Relaxed structures from a DFT study of interstitial O near the interface of Al2O3 on 4H-SiC(0001)

They can include metastable forms and reference structures, such as a clean host or a free molecule. Learned potentials proposed many of the starting structures, and made any amorphous part.

A periodic cell (Al50C75H4O82Si75), relaxed in r2SCAN:
286
Lattice="11.0974 0 0 -0.4268 11.0892 0 0.2194 0.2714 24.2736" pbc="T T T"
C 3.911 4.815 0.042
C 8.2 0.759 0.13
C 10.372 3.065 0.228
C 7.432 3.689 0.225
C 6.455 6.611 0.23
C 0.413 8.221 0.21
C 5.591 9.566 0.192
C 0.067 0.093 0.303
C 5.236 1.362 0.342
C 3.374 7.596 0.319
C 8.665 8.895 0.268
C 2.577 10.503 0.289
C 2.254 2.363 0.388
C 1.208 5.285 0.386
C 9.422 5.976 0.428
Si 6.533 0.161 0.827
Si 8.686 2.472 0.8
Si 5.823 3.04 0.81
Si 4.676 6.303 0.795
Si 6.889 8.354 0.801
Si 0.493 1.835 0.903
Si 7.716 5.419 0.912
Si 1.669 7.042 0.881
Si 3.907 9.247 0.923
Si 0.872 9.899 0.89
Si 9.015 10.659 0.865
Si 3.514 1.074 0.992
Si 2.531 4.116 1.014
Si 9.901 7.689 0.991
Si 10.663 4.745 1.058
C 6.485 0.27 2.744
C 8.616 2.5 2.735
C 5.589 3.269 2.679
C 4.725 6.243 2.727
C 6.906 8.422 2.725
C 3.476 1.053 2.833
C 0.496 1.796 2.794
C 7.728 5.456 2.794
C 1.738 6.97 2.788
C 9.877 7.696 2.849
C 3.89 9.21 2.797
C 0.915 9.921 2.784
C 9.03 10.652 2.766
C 2.596 4.028 2.859
C 10.707 4.735 2.89
Si 1.759 0.551 3.429
Si 9.877 1.285 3.41
Si 6.904 2.008 3.359
Si 3.899 2.789 3.413
Si 8.993 4.221 3.441
Si 6.008 4.999 3.367
Si 3.036 5.763 3.426
Si 8.158 7.19 3.417
Si 5.184 7.952 3.381
Si 2.185 8.691 3.424
Si 10.303 9.429 3.428
Si 7.328 10.142 3.397
Si 4.349 10.907 3.429
Si 0.9 3.507 3.477
Si 0.054 6.472 3.472
C 1.762 0.551 5.316
C 9.872 1.292 5.308
C 6.879 2.029 5.268
C 3.904 2.778 5.304
C 0.907 3.505 5.349
C 9.005 4.238 5.326
C 6.015 4.988 5.275
C 3.04 5.742 5.318
C 0.055 6.466 5.347
C 8.157 7.202 5.309
C 5.178 7.949 5.287
C 2.189 8.685 5.317
C 10.301 9.431 5.316
C 7.315 10.153 5.294
C 4.329 10.905 5.312
Si 6.462 0.299 5.92
Si 3.472 1.049 5.931
Si 8.581 2.516 5.933
Si 5.61 3.268 5.919
Si 2.62 4.01 5.942
Si 7.724 5.478 5.928
Si 4.75 6.226 5.929
Si 9.866 7.703 5.941
Si 6.88 8.435 5.934
Si 3.899 9.177 5.936
Si 0.911 9.914 5.944
Si 9.017 10.656 5.934
Si 0.481 1.778 5.95
Si 10.717 4.737 5.958
Si 1.763 6.962 5.957
C 6.452 0.299 7.806
C 3.469 1.048 7.814
C 0.484 1.776 7.831
C 8.574 2.518 7.821
C 5.614 3.27 7.808
C 2.621 4.003 7.827
C 10.719 4.736 7.837
C 7.735 5.486 7.811
C 4.753 6.224 7.82
C 1.763 6.952 7.839
C 9.867 7.707 7.816
C 6.876 8.436 7.821
C 3.894 9.177 7.829
C 0.913 9.906 7.827
C 9.012 10.659 7.817
Si 8.145 0.789 8.45
Si 5.181 1.542 8.432
Si 10.286 3.002 8.448
Si 4.331 4.497 8.448
Si 10.727 11.133 8.45
Si 2.196 2.278 8.457
Si 7.314 3.777 8.463
Si 1.334 5.225 8.468
Si 9.441 5.987 8.455
Si 6.462 6.709 8.467
Si 3.47 7.451 8.466
Si 0.477 8.178 8.463
Si 8.581 8.932 8.454
Si 5.601 9.664 8.47
Si 2.615 10.416 8.462
C 8.122 0.784 10.344
C 5.18 1.554 10.304
C 10.273 2.988 10.329
C 4.331 4.49 10.344
C 9.458 6.003 10.326
C 8.576 8.94 10.33
C 10.73 11.119 10.332
C 2.201 2.282 10.366
C 7.323 3.798 10.379
C 1.332 5.207 10.372
C 6.468 6.704 10.354
C 3.459 7.445 10.364
C 0.485 8.165 10.356
C 5.589 9.658 10.376
C 2.613 10.426 10.366
Si 0.478 1.765 10.916
Si 8.556 2.505 10.908
Si 5.623 3.269 10.934
Si 8.999 10.659 10.922
Si 6.408 0.298 10.989
Si 3.491 1.068 10.967
Si 2.627 4.005 10.958
Si 10.693 4.73 10.952
Si 7.789 5.541 11.045
Si 4.766 6.22 10.96
Si 1.754 6.921 10.977
Si 9.86 7.724 10.973
Si 6.876 8.425 11.01
Si 3.881 9.167 10.97
Si 0.91 9.885 10.963
H 0.508 1.722 12.391
O 10.589 4.673 12.536
H 4.732 6.19 12.452
O 6.184 0.355 12.62
O 3.633 1.156 12.645
O 8.432 2.448 12.57
O 5.606 3.199 12.606
O 2.774 4.021 12.639
O 1.832 6.874 12.64
O 9.749 7.9 12.627
O 6.912 8.287 12.609
O 3.76 9.259 12.622
O 0.889 9.688 12.607
O 9.072 10.741 12.556
O 8.011 5.699 12.678
Al 4.252 10.833 13.486
Al 4.006 2.906 13.574
Al 8.118 7.434 13.569
Al 9.349 4.128 13.663
Al 2.003 8.492 13.687
Al 10.17 9.445 13.701
Al 9.567 1.061 13.76
Al 6.903 2.367 13.761
Al 2.551 5.435 13.936
O 10.322 2.639 14.143
O 10.493 11.139 14.41
O 7.963 1.036 14.613
O 5.136 1.951 14.643
O 7.733 3.778 14.598
O 8.699 8.921 14.624
O 2.713 10.155 14.602
O 3.933 4.405 14.736
O 2.876 7.098 14.734
O 0.465 8.757 14.78
O 2.043 1.714 14.874
Al 1.106 11.087 14.873
O 1.261 4.573 14.963
O 9.756 5.255 15.046
Al 0.704 2.826 15.06
O 5.158 10.457 15.134
O 7.613 6.832 15.242
Al 7.932 5.148 15.732
Al 6.684 11.185 15.783
Al 0.127 5.513 15.977
Al 3.825 9.623 16.066
Al 8.145 8.394 16.225
Al 4.737 1.394 16.257
Al 4.44 4.412 16.424
Al 2.84 7.175 16.493
O 10.96 2.399 16.637
O 0.974 6.901 16.638
Al 0.372 8.629 16.606
O 0.591 10.694 16.612
O 6.231 4.394 16.764
O 4.534 8.013 16.82
O 2.311 8.894 16.85
O 6.396 1.387 16.897
O 7.367 10.021 16.903
O 3.468 11.131 17.017
O 4.05 2.792 17.14
O 9.703 8.467 17.154
O 8.884 5.075 17.313
O 3.252 5.549 17.27
Al 0.235 0.952 17.565
O 0.333 4.716 17.63
Al 6.843 2.952 17.698
O 7.3 7.454 17.713
Al 10.029 3.579 17.75
Al 1.923 10.454 17.857
O 8.524 2.63 18.081
Al 5.636 7.785 18.194
O 1.846 1.108 18.382
Al 1.864 5.189 18.404
Al 8.659 6.492 18.355
O 9.659 11.23 18.548
Al 3.275 2.132 18.584
O 0.576 9.095 18.619
Al 7.118 10.318 18.687
O 5.543 9.481 18.889
Al 9.894 9.094 18.982
O 10.619 2.63 19.238
O 2.361 3.571 19.188
O 2.706 9.993 19.344
O 4.609 1.187 19.45
Al 9.14 1.468 19.401
O 6.161 3.466 19.364
O 9.824 7.26 19.427
O 5.374 6.466 19.496
O 7.371 0.814 19.552
O 8.18 9.305 19.616
O 1.659 6.466 19.657
Al 4.313 10.477 19.671
O 8.155 5.512 19.756
Al 1.77 8.433 19.833
Al 6.494 5.124 19.936
Al 1.003 2.85 20.107
Al 5.883 2.063 20.466
O 3.353 8.119 20.634
Al 9.433 6.297 20.925
O 1.493 1.374 21.037
Al 4.421 6.877 21.023
O 10.191 9.71 20.96
O 9.603 1.167 21.208
O 0.689 4.192 21.189
Al 1.501 5.835 21.407
Al 8.504 9.187 21.413
O 4.508 10.326 21.436
Al 11.142 0.271 21.497
O 3.402 5.444 21.468
O 1.355 9.128 21.518
O 4.354 2.545 21.556
O 11.023 6.868 21.732
O 8.274 7.399 21.72
O 7.179 2.334 21.808
O 6.484 5.157 21.765
O 5.708 7.864 21.85
O 9.264 4.691 22.017
Al 3.015 9.345 22.044
O 7.25 10.353 21.974
Al 2.957 1.443 22.121
Al 8.246 0.934 22.385
Al 7.668 3.954 22.516
Al -0.012 8.545 22.527
Al 5.736 9.578 22.492
Al 3.847 4.08 22.568
Al 6.869 6.779 22.567
Al 10.86 4.207 22.738
O 2.757 10.978 23.039
O 9.355 9.153 23.126
O 0.394 0.36 23.15
O 2.579 2.817 23.181
O 1.218 5.286 23.224
O 3.517 8.095 23.161
H 5.413 1.658 23.522
H 9.705 6.29 23.615
O 5.113 4.031 23.884

A periodic cell (Al50C75H4O82Si75), relaxed in r2SCAN:
286
Lattice="11.0974 0 0 -0.4268 11.0892 0 0.2194 0.2714 24.2736" pbc="T T T"
C 8.172 0.799 0.124
C 10.329 3.08 0.233
C 7.314 3.748 0.233
C 6.485 6.667 0.237
C 0.438 8.206 0.213
C 5.576 9.632 0.185
C 0.063 0.097 0.299
C 5.177 1.55 0.339
C 3.434 7.518 0.318
C 8.679 8.919 0.27
C 2.584 10.474 0.301
C 2.214 2.347 0.365
C 1.3 5.235 0.358
C 9.46 5.981 0.436
C 4.356 4.493 0.461
Si 6.479 0.274 0.809
Si 8.608 2.524 0.798
Si 6.893 8.41 0.798
Si 0.46 1.846 0.898
Si 7.729 5.453 0.916
Si 4.775 6.262 0.91
Si 1.706 7.014 0.873
Si 3.921 9.217 0.925
Si 0.872 9.896 0.896
Si 9.001 10.689 0.857
Si 3.494 1.085 0.979
Si 5.66 3.259 0.972
Si 2.624 4.059 1.035
Si 9.914 7.701 0.997
Si 10.71 4.742 1.053
C 6.473 0.301 2.739
C 8.607 2.522 2.741
C 6.911 8.446 2.729
C 3.476 1.066 2.83
C 0.499 1.809 2.792
C 5.63 3.261 2.842
C 7.736 5.475 2.807
C 4.753 6.254 2.802
C 1.755 6.966 2.788
C 3.896 9.21 2.801
C 0.917 9.927 2.788
C 9.03 10.674 2.761
C 2.621 4.025 2.877
C 10.726 4.744 2.889
C 9.885 7.709 2.853
Si 1.762 0.561 3.429
Si 9.877 1.306 3.407
Si 6.913 2.019 3.412
Si 9.004 4.237 3.445
Si 6.035 5.003 3.442
Si 3.05 5.766 3.449
Si 8.165 7.21 3.423
Si 5.197 7.973 3.412
Si 2.191 8.694 3.427
Si 10.303 9.444 3.429
Si 7.323 10.167 3.389
Si 4.348 10.919 3.428
Si 3.92 2.788 3.466
Si 0.913 3.514 3.483
Si 0.064 6.481 3.474
C 1.768 0.559 5.32
C 9.879 1.304 5.309
C 6.898 2.027 5.312
C 3.907 2.781 5.344
C 9.014 4.248 5.334
C 6.031 5.002 5.329
C 3.05 5.746 5.337
C 8.164 7.215 5.317
C 5.187 7.964 5.31
C 2.196 8.69 5.321
C 10.305 9.442 5.318
C 7.319 10.166 5.294
C 4.333 10.914 5.317
C 0.917 3.513 5.355
C 0.064 6.475 5.351
Si 6.469 0.305 5.938
Si 3.476 1.051 5.948
Si 5.623 3.271 5.947
Si 9.873 7.714 5.945
Si 6.89 8.449 5.944
Si 3.904 9.188 5.947
Si 0.916 9.922 5.947
Si 9.021 10.668 5.935
Si 0.488 1.785 5.954
Si 8.593 2.525 5.951
Si 2.626 4.015 5.963
Si 10.726 4.746 5.964
Si 7.74 5.491 5.95
Si 4.759 6.238 5.954
Si 1.77 6.969 5.966
C 6.456 0.301 7.821
C 3.474 1.05 7.829
C 0.491 1.782 7.837
C 8.585 2.526 7.837
C 5.621 3.275 7.831
C 2.626 4.01 7.845
C 10.728 4.743 7.845
C 7.747 5.495 7.829
C 4.758 6.233 7.84
C 1.769 6.959 7.848
C 9.874 7.715 7.822
C 6.883 8.444 7.83
C 3.898 9.184 7.84
C 0.918 9.912 7.831
C 9.017 10.667 7.82
Si 5.186 1.546 8.446
Si 8.151 0.796 8.457
Si 2.202 2.282 8.466
Si 10.295 3.009 8.457
Si 7.323 3.784 8.476
Si 4.338 4.504 8.464
Si 1.34 5.232 8.478
Si 9.451 5.995 8.465
Si 6.47 6.717 8.479
Si 3.474 7.458 8.478
Si 0.483 8.186 8.469
Si 8.588 8.94 8.459
Si 5.607 9.67 8.482
Si 2.618 10.42 8.473
Si 10.733 11.14 8.454
C 5.184 1.557 10.316
C 10.28 2.993 10.336
C 9.465 6.008 10.334
C 8.581 8.944 10.335
C 10.735 11.124 10.338
C 8.128 0.788 10.351
C 2.206 2.286 10.374
C 7.328 3.802 10.39
C 4.335 4.496 10.358
C 1.337 5.212 10.379
C 6.474 6.709 10.365
C 3.464 7.45 10.375
C 0.49 8.171 10.362
C 5.595 9.663 10.386
C 2.616 10.428 10.376
Si 0.483 1.768 10.924
Si 8.562 2.509 10.913
Si 5.627 3.273 10.945
Si 9.004 10.662 10.926
Si 6.414 0.303 10.998
Si 3.494 1.07 10.974
Si 2.631 4.009 10.964
Si 10.7 4.734 10.959
Si 4.771 6.226 10.972
Si 1.757 6.927 10.982
Si 9.865 7.728 10.978
Si 6.882 8.43 11.017
Si 3.886 9.172 10.978
Si 0.913 9.889 10.971
Si 7.795 5.544 11.051
H 0.514 1.721 12.398
O 10.596 4.67 12.541
H 4.737 6.198 12.464
O 6.192 0.367 12.63
O 8.436 2.45 12.574
O 5.607 3.198 12.616
O 2.773 4.019 12.645
O 1.829 6.875 12.645
O 9.751 7.901 12.632
O 6.917 8.291 12.615
O 3.772 9.263 12.628
O 0.889 9.689 12.616
O 9.073 10.74 12.56
O 3.633 1.154 12.651
O 8.015 5.695 12.684
Al 4.257 10.834 13.49
Al 4.005 2.9 13.579
Al 8.122 7.431 13.57
Al 9.346 4.122 13.656
Al 1.995 8.485 13.695
Al 10.168 9.443 13.705
Al 9.569 1.058 13.764
Al 6.902 2.355 13.759
Al 2.548 5.428 13.939
O 10.322 2.636 14.142
O 10.492 11.135 14.414
O 7.965 1.029 14.614
O 5.129 1.935 14.644
O 7.732 3.768 14.601
O 8.698 8.919 14.629
O 2.706 10.14 14.602
O 3.93 4.397 14.74
O 2.872 7.088 14.736
O 0.457 8.744 14.785
O 2.044 1.705 14.876
Al 1.105 11.079 14.873
O 1.257 4.563 14.963
O 9.751 5.264 15.023
Al 0.704 2.816 15.058
O 5.157 10.44 15.13
O 7.601 6.831 15.235
Al 7.932 5.149 15.719
Al 6.681 11.174 15.775
Al 0.116 5.503 15.968
Al 3.82 9.605 16.058
Al 8.131 8.383 16.22
Al 4.728 1.38 16.257
Al 4.435 4.404 16.425
Al 2.835 7.162 16.493
O 10.952 2.385 16.63
O 0.968 6.884 16.635
Al 0.363 8.61 16.611
O 0.582 10.681 16.609
O 6.226 4.395 16.757
O 4.53 7.995 16.811
O 6.393 1.374 16.885
O 2.306 8.877 16.853
O 7.367 10.014 16.9
O 3.452 11.113 17
O 4.048 2.784 17.14
O 9.687 8.408 17.162
O 8.899 5.08 17.288
O 3.245 5.537 17.273
Al 0.23 0.941 17.558
O 0.328 4.696 17.619
Al 6.838 2.945 17.667
Al 10.017 3.571 17.735
O 7.301 7.447 17.708
Al 1.914 10.441 17.849
O 8.514 2.618 18.062
Al 5.635 7.759 18.183
Al 8.712 6.526 18.319
O 1.843 1.1 18.373
Al 1.851 5.177 18.393
O 9.652 11.215 18.543
Al 3.282 2.11 18.583
O 0.564 9.092 18.603
Al 7.105 10.3 18.679
O 5.538 9.455 18.877
Al 9.891 9.104 18.998
O 10.601 2.612 19.221
O 2.353 3.552 19.19
O 6.167 3.445 19.34
O 2.683 9.978 19.346
O 4.648 1.13 19.364
Al 9.132 1.459 19.388
O 7.359 0.805 19.546
O 5.381 6.433 19.471
O 9.828 7.285 19.453
O 1.594 6.472 19.617
O 8.174 9.311 19.62
O 8.206 5.504 19.698
Al 4.299 10.434 19.659
Al 1.761 8.405 19.81
Al 6.545 5.114 19.879
Al 0.983 2.822 20.087
Al 5.925 1.987 20.383
O 3.36 8.078 20.597
Al 9.4 6.283 20.921
O 1.444 1.33 21.006
Al 4.42 6.827 21.002
O 10.194 9.709 20.957
O 9.569 1.165 21.207
O 0.66 4.163 21.175
O 3.29 5.419 21.342
O 4.257 2.402 21.432
Al 1.442 5.829 21.36
Al 8.502 9.18 21.416
O 4.493 10.288 21.423
Al 11.096 0.27 21.506
O 1.36 9.045 21.516
O 6.566 5.181 21.672
O 8.268 7.402 21.73
O 7.128 2.32 21.795
O 10.991 6.826 21.751
O 5.698 7.846 21.832
O 9.234 4.67 22.028
Al 3.025 9.265 22.037
O 7.244 10.346 21.976
Al 2.871 1.328 22.125
Al 3.703 3.92 22.226
Al 8.208 0.942 22.384
Al 7.604 3.955 22.52
Al -0.012 8.51 22.536
Al 5.73 9.566 22.486
Al 6.854 6.763 22.564
Al 10.833 4.203 22.733
O 2.755 10.897 23.045
O 0.441 0.405 23.144
O 2.554 2.767 23.136
O 9.373 9.172 23.125
O 1.256 5.242 23.198
O 3.543 8.014 23.154
O 4.756 4.689 23.309
H 5.381 1.882 23.519
H 9.719 6.295 23.621

A periodic cell (Al50C75H4O82Si75, charge +1, net moment 1 μB), relaxed in r2SCAN:
286
Lattice="11.0974 0 0 -0.4268 11.0892 0 0.2194 0.2714 24.2736" pbc="T T T"
C 8.171 0.799 0.121
C 10.327 3.078 0.229
C 7.312 3.751 0.227
C 6.484 6.671 0.233
C 0.433 8.204 0.21
C 5.574 9.635 0.183
C 0.06 0.096 0.289
C 5.175 1.556 0.336
C 1.293 5.233 0.346
C 3.425 7.525 0.312
C 8.677 8.918 0.269
C 2.578 10.477 0.293
C 2.21 2.347 0.357
C 4.342 4.504 0.447
C 9.458 5.98 0.433
Si 6.482 0.274 0.81
Si 8.608 2.521 0.798
Si 6.894 8.412 0.801
Si 0.459 1.843 0.9
Si 7.73 5.453 0.917
Si 4.787 6.268 0.919
Si 1.702 7.012 0.878
Si 3.928 9.223 0.933
Si 0.872 9.889 0.898
Si 8.999 10.685 0.859
Si 3.496 1.084 0.981
Si 5.67 3.257 0.971
Si 2.62 4.052 1.042
Si 9.913 7.698 0.999
Si 10.704 4.735 1.054
C 6.47 0.304 2.737
C 8.603 2.524 2.738
C 6.908 8.448 2.729
C 3.473 1.067 2.829
C 0.496 1.809 2.791
C 5.623 3.268 2.836
C 7.734 5.478 2.805
C 4.75 6.257 2.802
C 1.752 6.966 2.787
C 3.893 9.211 2.802
C 0.914 9.927 2.786
C 9.028 10.675 2.76
C 2.617 4.026 2.877
C 10.723 4.745 2.887
C 9.883 7.71 2.852
Si 1.759 0.561 3.432
Si 9.874 1.306 3.409
Si 6.912 2.02 3.412
Si 9.002 4.238 3.448
Si 6.036 5.006 3.447
Si 8.164 7.211 3.426
Si 5.198 7.976 3.418
Si 2.188 8.694 3.43
Si 10.3 9.444 3.433
Si 7.323 10.168 3.392
Si 4.347 10.921 3.433
Si 3.917 2.787 3.471
Si 0.908 3.514 3.487
Si 3.047 5.767 3.454
Si 0.061 6.48 3.476
C 1.764 0.56 5.319
C 9.876 1.306 5.308
C 6.893 2.03 5.308
C 3.904 2.782 5.344
C 9.011 4.251 5.333
C 6.028 5.004 5.329
C 3.047 5.747 5.337
C 0.061 6.476 5.35
C 8.162 7.217 5.317
C 5.185 7.965 5.311
C 2.193 8.691 5.32
C 10.302 9.444 5.318
C 7.316 10.168 5.293
C 4.331 10.916 5.317
C 0.914 3.514 5.356
Si 6.465 0.307 5.941
Si 9.87 7.717 5.948
Si 6.887 8.451 5.949
Si 9.018 10.671 5.939
Si 3.471 1.053 5.952
Si 0.484 1.788 5.958
Si 8.59 2.528 5.953
Si 5.619 3.274 5.952
Si 2.622 4.017 5.968
Si 10.723 4.748 5.968
Si 7.737 5.494 5.954
Si 4.755 6.24 5.959
Si 1.766 6.971 5.97
Si 3.9 9.19 5.951
Si 0.912 9.924 5.951
C 6.454 0.303 7.82
C 3.472 1.051 7.828
C 0.489 1.783 7.837
C 8.582 2.528 7.835
C 5.619 3.277 7.831
C 2.624 4.011 7.845
C 10.725 4.744 7.845
C 7.745 5.496 7.83
C 4.756 6.234 7.84
C 1.767 6.96 7.848
C 9.873 7.716 7.822
C 6.882 8.446 7.83
C 3.896 9.185 7.84
C 0.916 9.914 7.831
C 9.016 10.668 7.82
Si 8.149 0.798 8.461
Si 5.184 1.548 8.45
Si 2.199 2.284 8.471
Si 10.293 3.011 8.461
Si 7.32 3.787 8.481
Si 4.335 4.506 8.469
Si 1.337 5.234 8.482
Si 9.448 5.997 8.469
Si 6.466 6.72 8.483
Si 3.471 7.46 8.482
Si 0.48 8.188 8.473
Si 8.586 8.943 8.463
Si 5.604 9.672 8.485
Si 2.615 10.422 8.477
Si 10.73 11.142 8.458
C 5.182 1.559 10.316
C 10.279 2.994 10.337
C 9.463 6.01 10.335
C 8.58 8.946 10.336
C 10.734 11.125 10.338
C 8.126 0.79 10.351
C 2.205 2.287 10.374
C 7.327 3.805 10.39
C 4.334 4.497 10.359
C 1.335 5.213 10.38
C 6.471 6.711 10.365
C 3.462 7.451 10.375
C 0.488 8.172 10.362
C 5.593 9.664 10.384
C 2.615 10.43 10.376
Si 0.483 1.769 10.927
Si 8.561 2.511 10.918
Si 5.626 3.274 10.949
Si 9.004 10.663 10.93
Si 6.414 0.304 11
Si 3.494 1.07 10.978
Si 2.629 4.009 10.968
Si 10.698 4.734 10.962
Si 4.769 6.227 10.976
Si 1.756 6.927 10.986
Si 9.864 7.729 10.982
Si 6.881 8.431 11.02
Si 3.886 9.172 10.981
Si 0.913 9.888 10.975
Si 7.793 5.546 11.055
H 0.515 1.723 12.401
O 10.59 4.672 12.542
H 4.736 6.2 12.467
O 6.192 0.365 12.63
O 8.436 2.454 12.575
O 5.606 3.199 12.617
O 2.771 4.018 12.645
O 1.827 6.875 12.646
O 9.75 7.902 12.632
O 6.915 8.296 12.617
O 3.773 9.263 12.628
O 0.89 9.687 12.617
O 9.074 10.742 12.562
O 3.632 1.153 12.652
O 8.009 5.703 12.684
Al 4.257 10.834 13.492
Al 4.003 2.9 13.583
Al 8.119 7.434 13.572
Al 9.349 4.116 13.663
Al 1.994 8.482 13.699
Al 10.171 9.44 13.709
Al 9.572 1.055 13.77
Al 6.902 2.357 13.763
Al 2.55 5.427 13.941
O 10.327 2.634 14.143
O 10.498 11.133 14.414
O 7.967 1.029 14.615
O 5.134 1.937 14.643
O 7.734 3.768 14.603
O 8.698 8.922 14.629
O 2.706 10.139 14.604
O 3.931 4.397 14.738
O 2.873 7.088 14.735
O 0.456 8.734 14.784
O 2.052 1.709 14.876
Al 1.112 11.084 14.873
O 1.259 4.563 14.962
O 9.751 5.263 15.027
Al 0.709 2.817 15.06
O 5.156 10.446 15.134
O 7.602 6.832 15.237
Al 7.932 5.149 15.72
Al 6.685 11.172 15.775
Al 0.118 5.503 15.966
Al 3.82 9.605 16.059
Al 8.135 8.382 16.219
Al 4.733 1.374 16.254
Al 4.439 4.403 16.422
Al 2.84 7.16 16.492
O 10.955 2.38 16.631
O 0.974 6.88 16.642
Al 0.369 8.606 16.607
O 0.588 10.679 16.608
O 6.23 4.397 16.756
O 4.534 7.997 16.807
O 6.396 1.371 16.887
O 2.309 8.874 16.856
O 7.369 10.013 16.901
O 3.454 11.113 17.007
O 4.054 2.781 17.134
O 9.692 8.409 17.161
O 8.896 5.073 17.291
O 3.252 5.537 17.271
Al 0.232 0.935 17.554
O 0.327 4.692 17.616
Al 6.843 2.945 17.657
Al 10.018 3.567 17.732
O 7.309 7.447 17.71
Al 1.915 10.439 17.852
O 8.517 2.61 18.06
Al 5.641 7.76 18.172
Al 8.715 6.519 18.317
O 1.842 1.099 18.379
Al 1.852 5.176 18.38
O 9.66 11.212 18.549
Al 3.285 2.108 18.573
O 0.565 9.093 18.607
Al 7.107 10.299 18.677
O 5.542 9.451 18.881
Al 9.891 9.1 18.984
O 10.599 2.616 19.227
O 2.359 3.552 19.186
O 6.174 3.44 19.336
O 2.687 9.972 19.35
O 4.647 1.132 19.368
Al 9.137 1.458 19.385
O 5.388 6.428 19.459
O 9.829 7.284 19.453
O 7.36 0.802 19.553
O 1.595 6.469 19.611
O 8.18 9.315 19.622
O 8.209 5.502 19.703
Al 4.301 10.437 19.651
Al 1.761 8.402 19.804
Al 6.548 5.107 19.871
Al 0.99 2.814 20.075
Al 5.94 1.979 20.37
O 3.355 8.067 20.603
Al 9.401 6.282 20.916
O 1.448 1.326 21.009
Al 4.427 6.818 20.973
O 10.198 9.696 20.976
O 9.572 1.157 21.209
O 0.677 4.154 21.178
O 3.296 5.418 21.34
Al 1.445 5.827 21.343
O 4.262 2.399 21.441
Al 8.499 9.177 21.411
O 4.488 10.286 21.422
Al 11.101 0.265 21.499
O 1.363 9.043 21.516
O 6.559 5.175 21.672
O 8.269 7.399 21.731
O 7.131 2.317 21.796
O 10.994 6.817 21.753
O 5.689 7.839 21.832
O 9.238 4.666 22.027
Al 3.027 9.26 22.024
O 7.242 10.341 21.978
Al 2.879 1.325 22.116
Al 3.695 3.916 22.212
Al 8.208 0.937 22.375
Al 7.611 3.951 22.508
Al -0.02 8.513 22.518
Al 5.727 9.562 22.48
Al 6.851 6.76 22.555
Al 10.836 4.196 22.722
O 0.439 0.405 23.145
O 2.55 2.763 23.137
O 9.365 9.168 23.131
O 2.753 10.895 23.052
O 1.261 5.24 23.201
O 3.544 8.03 23.169
O 4.734 4.69 23.316
H 5.378 1.887 23.516
H 9.718 6.294 23.618
